First-principles data

Calculations on Cs3HSe in Pmmn with r²SCAN+rVV10 yield a density-of-states mass of conduction electrons of 1.5 m_0, a N_c at 300 K of 4.6e+19 cm⁻³, an E_CB2 − E_CB1 of 0.42 eV, a m_h of 5.0 m_0, a hole DOS effective mass of 8.2 m_0 and an effective density of states in the valence band at 300 K of 5.9e+20 cm⁻³.

Calculations on C12H30I4N2 in C2/m with r²SCAN+rVV10 yield a density-of-states mass of conduction electrons of 7.7 m_0, a N_c at 300 K of 5.4e+20 cm⁻³, an E_CB2 − E_CB1 of 2.53 eV, a m_h of 11 m_0, a hole DOS effective mass of 9.6 m_0 and an effective density of states in the valence band at 300 K of 7.5e+20 cm⁻³.

Calculations on CsLi2NbS4 in I-42m with r²SCAN+rVV10 yield a density-of-states mass of conduction electrons of 1.6 m_0, a N_c at 300 K of 5.2e+19 cm⁻³, an E_CB2 − E_CB1 of 0.35 eV, a m_h of 1.6 m_0, a hole DOS effective mass of 2.9 m_0 and an effective density of states in the valence band at 300 K of 1.2e+20 cm⁻³.

With r²SCAN+U, we obtain for ZnFeO(AsO4) in P212121 a density-of-states mass of conduction electrons of 39 m_0, a N_c at 300 K of 6e+21 cm⁻³, an energy separation to the next conduction band of the same spin of 0.00 eV, a m_h of 14 m_0, a hole DOS effective mass of 15 m_0 and an effective density of states in the valence band at 300 K of 1.4e+21 cm⁻³.

Calculations on Mg5CrS6 in C2/m with r²SCAN yield a density-of-states mass of conduction electrons of 5.8 m_0, a N_c at 300 K of 3.5e+20 cm⁻³, an energy separation to the next conduction band of the same spin of 1.00 eV, a m_h of 2.5 m_0, a hole DOS effective mass of 3.8 m_0 and an effective density of states in the valence band at 300 K of 1.9e+20 cm⁻³.

With r²SCAN+rVV10, we obtain for CsPHS3 in Cm a density-of-states mass of conduction electrons of 0.73 m_0, a N_c at 300 K of 1.6e+19 cm⁻³, an E_CB2 − E_CB1 of 0.77 eV, a m_h of 1.4 m_0, a hole DOS effective mass of 2.3 m_0 and an effective density of states in the valence band at 300 K of 9e+19 cm⁻³.

Calculations on vanadium pentoxide in Cc with r²SCAN yield a density-of-states mass of conduction electrons of 1.8 m_0, a N_c at 300 K of 5.8e+19 cm⁻³, an E_CB2 − E_CB1 of 0.64 eV, a m_h of 2.6 m_0, a hole DOS effective mass of 4.4 m_0 and an effective density of states in the valence band at 300 K of 2.3e+20 cm⁻³.

Calculations on LiSeH in Ama2 with r²SCAN yield a density-of-states mass of conduction electrons of 0.47 m_0, a N_c at 300 K of 8e+18 cm⁻³, an E_CB2 − E_CB1 of 0.27 eV, a m_h of 0.90 m_0, a hole DOS effective mass of 1.1 m_0 and an effective density of states in the valence band at 300 K of 2.7e+19 cm⁻³.

With r²SCAN, we obtain for Y6CmO12 in R-3 a density-of-states mass of conduction electrons of 3.9 m_0, a N_c at 300 K of 2e+20 cm⁻³, an energy separation to the next conduction band of the same spin of 0.00 eV, an opposite-spin CB edge relative to the overall CB minimum of 1.55 eV, a m_h of 4.9 m_0 and a hole DOS effective mass of 10 m_0.

Calculations on potassium thioantimonate in Cmc21 with r²SCAN+rVV10 yield a density-of-states mass of conduction electrons of 1.4 m_0, a N_c at 300 K of 4e+19 cm⁻³, an E_CB2 − E_CB1 of 0.00 eV, a m_h of 2.0 m_0, a hole DOS effective mass of 2.3 m_0 and an effective density of states in the valence band at 300 K of 8.9e+19 cm⁻³.

Calculations on Rb2CdP2Se6 in P21/c with r²SCAN+rVV10 yield a density-of-states mass of conduction electrons of 1.4 m_0, a N_c at 300 K of 4.1e+19 cm⁻³, an E_CB2 − E_CB1 of 0.18 eV, a m_h of 1.4 m_0, a hole DOS effective mass of 2.2 m_0 and an effective density of states in the valence band at 300 K of 8.3e+19 cm⁻³.

Calculations on CsAgMgTe2 in I-4m2 with r²SCAN+rVV10 yield a density-of-states mass of conduction electrons of 0.20 m_0, a N_c at 300 K of 2.3e+18 cm⁻³, an E_CB2 − E_CB1 of 0.55 eV, a m_h of 0.91 m_0, a hole DOS effective mass of 3.0 m_0 and an effective density of states in the valence band at 300 K of 1.3e+20 cm⁻³.

Calculations on La2SnS5 in Pbam with r²SCAN yield a density-of-states mass of conduction electrons of 0.19 m_0, a N_c at 300 K of 2.1e+18 cm⁻³, an E_CB2 − E_CB1 of 0.83 eV, a m_h of 0.70 m_0, a hole DOS effective mass of 1.2 m_0 and an effective density of states in the valence band at 300 K of 3.5e+19 cm⁻³.

Calculations on LiH2As3O9 in P21/c with r²SCAN yield a density-of-states mass of conduction electrons of 0.60 m_0, a N_c at 300 K of 1.2e+19 cm⁻³, an E_CB2 − E_CB1 of 1.09 eV, a m_h of 15 m_0, a hole DOS effective mass of 11 m_0 and an effective density of states in the valence band at 300 K of 8.7e+20 cm⁻³.

Calculations on C3H4KN3O4 in C2/m with r²SCAN+rVV10 yield a density-of-states mass of conduction electrons of 5.7 m_0, a N_c at 300 K of 3.5e+20 cm⁻³, an E_CB2 − E_CB1 of 0.00 eV, a m_h of 31 m_0, a hole DOS effective mass of 18 m_0 and an effective density of states in the valence band at 300 K of 1.9e+21 cm⁻³.

With r²SCAN, we obtain for Li2PbUSe4 in P2/m a density-of-states mass of conduction electrons of 3.6 m_0, a N_c at 300 K of 1.7e+20 cm⁻³, an energy separation to the next conduction band of the same spin of 0.18 eV, a m_h of 2.1 m_0, a hole DOS effective mass of 4.2 m_0 and an effective density of states in the valence band at 300 K of 2.1e+20 cm⁻³.

With r²SCAN, we obtain for LiCrSnS4 in Imma a density-of-states mass of conduction electrons of 0.49 m_0, a N_c at 300 K of 8.6e+18 cm⁻³, an energy separation to the next conduction band of the same spin of 0.14 eV, a m_h of 2.7 m_0, a hole DOS effective mass of 4.2 m_0 and an effective density of states in the valence band at 300 K of 2.2e+20 cm⁻³.

Calculations on AgCo(SO4)2 in P-1 with r²SCAN+U yield a density-of-states mass of conduction electrons of 19 m_0, a N_c at 300 K of 2.1e+21 cm⁻³, an energy separation to the next conduction band of the same spin of 0.19 eV, a m_h of 7.4 m_0, a hole DOS effective mass of 14 m_0 and an effective density of states in the valence band at 300 K of 1.3e+21 cm⁻³.

Calculations on zinc metavanadate in P-1 with r²SCAN yield a density-of-states mass of conduction electrons of 5.5 m_0, a N_c at 300 K of 3.2e+20 cm⁻³, an E_CB2 − E_CB1 of 0.04 eV, a m_h of 4.1 m_0, a hole DOS effective mass of 4.6 m_0 and an effective density of states in the valence band at 300 K of 2.5e+20 cm⁻³.

Calculations on LiScHfS4 in Imma with r²SCAN yield a density-of-states mass of conduction electrons of 0.53 m_0, a N_c at 300 K of 9.7e+18 cm⁻³, an E_CB2 − E_CB1 of 0.05 eV, a m_h of 0.97 m_0, a hole DOS effective mass of 1.4 m_0 and an effective density of states in the valence band at 300 K of 4.3e+19 cm⁻³.

With r²SCAN, we obtain for potassium trifluorostannate(II) in P-1 a density-of-states mass of conduction electrons of 4.8 m_0, a N_c at 300 K of 2.6e+20 cm⁻³, an E_CB2 − E_CB1 of 0.08 eV, a m_h of 3.6 m_0, a hole DOS effective mass of 3.3 m_0 and an effective density of states in the valence band at 300 K of 1.5e+20 cm⁻³.

Calculations on BaCa6V4O17 in R-3m with r²SCAN yield a density-of-states mass of conduction electrons of 31 m_0, a N_c at 300 K of 4.2e+21 cm⁻³, an E_CB2 − E_CB1 of 0.00 eV, a hole DOS effective mass of 24 m_0, an effective density of states in the valence band at 300 K of 2.9e+21 cm⁻³ and an energy separation ΔE to the next valence band of 0.00 eV.

Calculations on BeAsH in Pmc21 with r²SCAN yield a density-of-states mass of conduction electrons of 0.17 m_0, a N_c at 300 K of 1.8e+18 cm⁻³, an E_CB2 − E_CB1 of 2.66 eV, a m_h of 0.53 m_0, a hole DOS effective mass of 0.68 m_0 and an effective density of states in the valence band at 300 K of 1.4e+19 cm⁻³.

Calculations on Na3Ac3US8 in R-3m with r²SCAN+rVV10 yield a density-of-states mass of conduction electrons of 3.0 m_0, a N_c at 300 K of 1.3e+20 cm⁻³, an energy separation to the next conduction band of the same spin of 0.19 eV, an opposite-spin CB edge relative to the overall CB minimum of 0.80 eV, a m_h of 3.4 m_0 and a hole DOS effective mass of 2.7 m_0.